Calculated properties

Calculations on Hg2SnZn3S6 (P1) with PBEsol yield a softest optical mode frequency at q = 0 (negative if unstable) of 32.25 1/cm. With HSE06, we obtain for MgSc2Fe (P4/mmm) (+2% biaxial strain in the (001) plane) a softest optical mode frequency at q = 0 (negative if unstable) of 158.9 1/cm. With r2SCAN+D3(BJ), we obtain for C10H4F3NO2S (P21/c) a softest optical mode frequency at q = 0 (negative if unstable) of 16.45 1/cm. Calculations on HfZr3O8 (P-4m2) with PBEsol yield a softest optical mode frequency at q = 0 (negative if unstable) of 45.06 1/cm, an average electronic part of the relative permittivity of 5.480, a static refractive index n(0) averaged over directions of 2.341 and a birefringence Δn (n_e − n_o) of -0.122. With MACE-MPA-0 (machine-learned potential), we obtain for BiCu3Se4 (P-43m) a softest optical mode frequency at q = 0 (negative if unstable) of 45.28 1/cm. With PET-OMat-S (machine-learned potential), we obtain for Mg4Ta4FeRu3Ni4 (P-43m) a softest optical mode frequency at q = 0 (negative if unstable) of 97.48 1/cm. With MACE-MPA-0 (machine-learned potential), we obtain for FeCo4Zn (C2/m) a softest optical mode frequency at q = 0 (negative if unstable) of 87.85 1/cm. Calculations on FeCo2Si (P4/mmm) with PBEsol yield a softest optical mode frequency at q = 0 (negative if unstable) of 154.7 1/cm. Calculations on M-carbon (C) with LDA yield a softest optical mode frequency at q = 0 (negative if unstable) of 483.6 1/cm. Calculations on a sheet of NbS2 (+2% uniaxial strain in its plane, at right angles to a shortest lattice vector) with PET-OMat-S (machine-learned potential) yield a softest optical mode frequency at q = 0 (negative if unstable) of 173.1 1/cm. With r2SCAN, we obtain for GaPdSc (P-6m2) a softest optical mode frequency at q = 0 (negative if unstable) of 103.8 1/cm. With PBEsol, we obtain for MgCs2GeS4 (I-42m) a softest optical mode frequency at q = 0 (negative if unstable) of 39.32 1/cm, an average electronic part of the relative permittivity of 4.403, a static refractive index n(0) averaged over directions of 2.098 and a birefringence Δn (n_e − n_o) of 0.118. Calculations on Pt4TaSr2Si3 (P-4m2) with PBEsol yield a softest optical mode frequency at q = 0 (negative if unstable) of 60.30 1/cm. With MACE-MPA-0 (machine-learned potential), we obtain for PdRhFe (P4/nmm) a softest optical mode frequency at q = 0 (negative if unstable) of 75.43 1/cm. With HSE06, we obtain for Al4Ga3NiCa2 (P-4m2) a softest optical mode frequency at q = 0 (negative if unstable) of 36.31 1/cm. Calculations on NiGd2SrO5 (Immm) with rigid-ion Morse (force field) yield a softest optical mode frequency at q = 0 (negative if unstable) of -34.56 1/cm. With PET-OMAD-S (machine-learned potential), we obtain for B6P5Sb (Cm) a softest optical mode frequency at q = 0 (negative if unstable) of 107.7 1/cm. Calculations on Ru2GdGeSi (I4mm) with SevenNet-0 (machine-learned potential) yield a softest optical mode frequency at q = 0 (negative if unstable) of 72.84 1/cm. Calculations on Co3NiRu3 (R3m) with PET-OMat-S (machine-learned potential) yield a softest optical mode frequency at q = 0 (negative if unstable) of 64.79 1/cm. Calculations on CoNbHfSi2 (C2/m) with PET-OMat-S (machine-learned potential) yield a softest optical mode frequency at q = 0 (negative if unstable) of 102.0 1/cm. Calculations on Ni5Mg (Cmmm) with SevenNet-0 (machine-learned potential) yield a softest optical mode frequency at q = 0 (negative if unstable) of 151.0 1/cm. With PET-OMat-S (machine-learned potential), we obtain for MoV2TaO6 (R3) (remark: doubtful: it relaxed to a cell whose proportions differ from the given one's by over 8%) a softest optical mode frequency at q = 0 (negative if unstable) of 143.4 1/cm. With HSE06, we obtain for AlFe2Cr (P4/mmm) a softest optical mode frequency at q = 0 (negative if unstable) of 89.31 1/cm. Calculations on Al4Pd3CoSr2 (P-4m2) with PET-OMat-S (machine-learned potential) yield a softest optical mode frequency at q = 0 (negative if unstable) of 71.57 1/cm.